Task: estimate the r2SCAN meta-GGA result for a Cl-for-O substitution (site 3 of 4) in β-Gd₂Mo₃O₁₂ (P-42₁m) (1 of 24 replaced).
Answer: M_tot per cell 29 μB and maximum local spin moment 6.757 μB